Simulation summary

amorphous InGaZnO4 of low density (5.53 g/cm³), Ga atom (bonded to 4 O at 1.78 to 1.97 Å), defect-free, quenched sample 8 by r²SCAN (remark: such values missed their lab check; a learned potential made the glass; the sign means little, as η is near 1) -> quadrupole coupling C_Q of ⁷¹Ga -21.4 MHz, field-gradient asymmetry η 0.92